DFT results

CsRbLi₂GeO₄ in P-1 by MACE-MPA-0+D3(BJ) (machine-learned potential) => enthalpy of formation -2.02 eV atom⁻¹
yttrium scandium aluminum oxide Y₂ScAlO₆ in C2/m by vdW-DF2 => enthalpy of formation -3.78 eV atom⁻¹
ZrPtNi₃Pd intermetallic in Cc by DFT (PBEsol) => enthalpy of formation -0.49 eV atom⁻¹
HfTi₂PdNi₃As₄ in Pm by hybrid DFT (HSE06) => enthalpy of formation -0.85 eV atom⁻¹
lanthanum rhodium nickel arsenide La₂Rh₄NiAs₃ in P-4m2 by DFT (r2SCAN) => enthalpy of formation -0.94 eV atom⁻¹
TaMo4Se10 in P1 by HSE06+D3(BJ) (remark: doubtful: it includes the strain energy of another functional's geometry) => enthalpy of formation -0.77 eV atom⁻¹
Re3Pb in P4mm by DFT (r2SCAN) => enthalpy of formation 0.98 eV atom⁻¹
magnesium indium oxide MgIn₅O₈ in F-43m by MACE-MPA-0 (machine-learned potential) => enthalpy of formation -1.81 eV atom⁻¹
Si4CSn3 in R3m by SevenNet-0 (machine-learned potential) => enthalpy of formation 0.57 eV atom⁻¹
calcium hafnium titanium oxide Ca₃HfTiO₇ in I4mm by DFT (r2SCAN) => enthalpy of formation -3.45 eV atom⁻¹
NbMoRuIr₅ intermetallic in Pmm2 by PET-OMAD-S (machine-learned potential) => enthalpy of formation -0.41 eV atom⁻¹
TaCo4Au in F-43m, spins ferromagnetic by RPA@PBEsol (remark: doubtful: it includes the strain energy of another functional's geometry) => enthalpy of formation -0.04 eV atom⁻¹
titanium nickel gallium nitride Ti₄NiGaN₂ in P-6m2 by LAK (remark: doubtful: it includes the strain energy of another functional's geometry) => enthalpy of formation -1.09 eV atom⁻¹
WCo4Ga3 in P4/mmm by optB88-vdW (remark: doubtful: it includes the strain energy of another functional's geometry) => enthalpy of formation -0.19 eV atom⁻¹
Ru₃Co₄Ag intermetallic in Cm by PET-OMat-S (machine-learned potential) => enthalpy of formation 0.27 eV atom⁻¹
titanium nitride Ti₄N₅ in I4/m by DFT (r2SCAN) => enthalpy of formation -1.77 eV atom⁻¹
Co₃Pt intermetallic in P-6m2 by DFT (LDA) => enthalpy of formation 0.05 eV atom⁻¹
HfTaCSi in R3m by DFT (r2SCAN) => enthalpy of formation -0.58 eV atom⁻¹
WPt₄Ir₃ intermetallic in I4/mmm by vdW-DF3-opt1 (remark: doubtful: it includes the strain energy of another functional's geometry) => enthalpy of formation -0.06 eV atom⁻¹
Hf₃SSe₃Te₂ in P3m1 by DFT (LDA) (remark: doubtful: it includes the strain energy of another functional's geometry) => enthalpy of formation -1.20 eV atom⁻¹
Zn2In2GaGe in P1 by hybrid DFT (HSE06) => enthalpy of formation 0.10 eV atom⁻¹
silver copper selenide AgCuSe₆ in C2/m by DFT (LDA) (remark: doubtful: it includes the strain energy of another functional's geometry) => enthalpy of formation 0.17 eV atom⁻¹
CsRbLi₂Cd₂Te₄ in C222 by MACE-MPA-0 (machine-learned potential) => enthalpy of formation -0.91 eV atom⁻¹
barium strontium lead selenide BaSrPb₂Se₄ in P2/m by MS2 (remark: doubtful: it includes the strain energy of another functional's geometry) => enthalpy of formation -1.32 eV atom⁻¹
SbOBr2I in C2/m by mBEEF (remark: doubtful: it includes the strain energy of another functional's geometry) => enthalpy of formation -0.60 eV atom⁻¹
CrBrI₂ in Cmcm by optPBE-vdW (remark: not the ground state) => enthalpy of formation -0.85 eV atom⁻¹
Ba2SrHgO4 in P2/m by DFT (PBEsol) => enthalpy of formation -2.10 eV atom⁻¹
silver copper antimonide Ag₈CuSb₃ in P3m1 by hybrid DFT (HSE06) => enthalpy of formation 0.15 eV atom⁻¹
HfMoCN in P3m1 by DFT (PBEsol) => enthalpy of formation -0.53 eV atom⁻¹
WSTe in P2/m by DFT (LDA) => enthalpy of formation -0.34 eV atom⁻¹
MgAt2 in I-42d by PET-MAD-S 1.6 (machine-learned potential) (remark: doubtful: it relaxed to a cell whose proportions differ from the given one's by over 8%) => enthalpy of formation -1.06 eV atom⁻¹
C₁₁H₁₂FAtN₄O₃ in P1 by rVV10 (remark: doubtful: the cell isn't fully relaxed) => enthalpy of formation -0.29 eV atom⁻¹